First-principles data

Compound & System & Method & Binding energy from the valence band top [eV] & Binding energy shift [eV] & Initial state part of the shift [eV] & Screening part of the shift [eV] \\
\hline
CuAu-type In$_{0.5}$Ga$_{0.5}$P & Ga 2p photoelectron line, reference: gallium, in space group 64 & r2SCAN & 1116.59 & 0.19 & -0.48 & 0.67 \\